Computed values

crystal  space group  case  method  remark  ionization energy [eV]
Hf₄PtS₁₀  C2/m  sheet, 1 layer  r2SCAN+rVV10  -  6.6
MgAcReO6  P312  (11-20) surface, 7.9 Å film  r²SCAN  -  6.6
RbHS(010)  P2₁/m  5.0 Å film  GGA-PBEsol  -  4.8
WTe2  P-6m2  sheet, 1 layer  r2SCAN+rVV10  -  4.9
Ta₂W₃S₈Se₂  Cm  sheet, 1 layer  LDA  -  5.9
SrS  -  (001) film, about 15 Å thick, with Cd for the outermost Sr  BLYP  -  5.8
AuAlS₂(110)  P2/c  9.4 Å film  optPBE-vdW  -  6.0
KCNS  -  (010) film, about 13 Å thick, with Se for the outermost S  HSE06@PBE  -  6.5
Fr₄RbBr₅(100)  Immm  10.2 Å film  HSE06  -  6.0
Ca₂AlBiO₆(010)  P2₁/c  5.6 Å film  HSE06  -  6.1
Sr₃PbTe₄(110)  P4/mmm  9.8 Å film  LDA  -  4.6
thortveitite-type Ca₂As₂O₇(110)  C2/m  16.6 Å film  GGA-PBEsol  doubtful: the cells may differ in a second way, such as a distortion that only some of them made, so their differences needn't come from the stated change  6.6
SrCO₃(010)  P2₁/m  5.1 Å film  r²SCAN  -  6.5
Cu₂HgGeSSe₃(010)  Cm  16.1 Å film  HSE06  -  6.0
YCuS₂(001)  P2₁2₁2₁  18.5 Å film  r²SCAN  -  5.6
ordered Mg₀.₅Cd₀.₅S₀.₂₅Te₀.₇₅(010)  Cm  6.7 Å film  GGA-PBEsol  -  5.6
SrHSBr(112̄0)  P6₃mc  7.0 Å film  rev-vdW-DF2  -  5.4
SrI₂(010)  Pbca  22.7 Å film  HSE06  -  7.2
K₂MgH₃F(010)  Immm  10.1 Å film  HSE06  -  4.2
MoSeTe  Pnnm  sheet, 3 layers  HSEsol  -  5.3
elpasolite Rb₂NaCrF₆(110)  -  8.9 Å film  r²SCAN  -  5.3
ordered W₀.₂Mo₀.₈S₀.₈Se₁.₂  -  tellurium incorporated on the selenium sublattice (TeSe) (site 1 of 6) in a sheet, 1 in 12  HSE06  doubtful  6.0
InP  -  (100) film, about 14 Å thick  r²SCAN  -  5.5
TiRuO3  P21/m  (110) surface, 10.8 Å film  HSE06  -  5.5